TiCu6Ga6 (Immm, #71); r2SCAN; ΔEf: -0.20 eV atom⁻¹
K2BaGa4Si8Te24 (P222, #16); r2SCAN+rVV10; ΔEf: -0.36 eV atom⁻¹
RbYO2 (P63/mmc); r2SCAN+rVV10; ΔEf: -3.02 eV atom⁻¹
Ba2La3Ru3 (P63/mcm); r2SCAN+rVV10; ΔEf: 0.02 eV atom⁻¹
Rb2HgSe2 (I4/mmm); r2SCAN+rVV10; ΔEf: -0.97 eV atom⁻¹
Hf2TiTa2OsAu2 (Pmma, #51); PBEsol; ΔEf: -0.35 eV atom⁻¹
Pt4Te7 (P3m1); r2SCAN+rVV10; ΔEf: -0.30 eV atom⁻¹
Cu2Al2Ge (P-3m1, #164); r2SCAN; ΔEf: 0.03 eV atom⁻¹
Ti6TaPd9 (Fmmm, #69); r2SCAN; ΔEf: -0.56 eV atom⁻¹
K2NaTlSn2O6 (Cm, #8); r2SCAN; ΔEf: -1.68 eV atom⁻¹
NaCrTiO4 (Pmc2_1, #26); r2SCAN; ΔEf: -2.75 eV atom⁻¹
In8Ge7O24(CO4) (Cm, #8); revTPSS; ΔEf: -1.57 eV atom⁻¹
Zn4Ti3Ge3O16 (P1, #1); r2SCAN; ΔEf: -2.24 eV atom⁻¹
Mn4BBi2 (I4/mcm, #140); r2SCAN; ΔEf: 0.00 eV atom⁻¹
Tl3LaO3 (C2/m, #12); r2SCAN+rVV10; ΔEf: -1.70 eV atom⁻¹
GaNb3O9 (Pc, #7); r2SCAN; ΔEf: -2.66 eV atom⁻¹
Sc6Ta2C7 (P4_332, #212); r2SCAN; ΔEf: -0.70 eV atom⁻¹
Ca3Sn2As2Se2 (R-3m, #166); r2SCAN+rVV10; ΔEf: -1.37 eV atom⁻¹
Ca3Pt2 (C2/m, #12); r2SCAN; ΔEf: -0.87 eV atom⁻¹
long-period superstructure ε-Cu3Sn; r2SCAN; ΔEf: 0.03 eV atom⁻¹; vs experimental value: Cu3Sn (phase not stated): formation enthalpy = -30.1 kJ/mol
KSc3Zr2Os2Ir2Au2 (P4/mmm, #123); PBEsol; ΔEf: -0.63 eV atom⁻¹
Sr5LaSn4O14 (Cm); r2SCAN+rVV10; ΔEf: -2.65 eV atom⁻¹
NdCuO3 (C2/m, #12); r2SCAN; ΔEf: -2.23 eV atom⁻¹
KNaLa16Ge8Te9 (P3m1, #156); r2SCAN; ΔEf: -1.44 eV atom⁻¹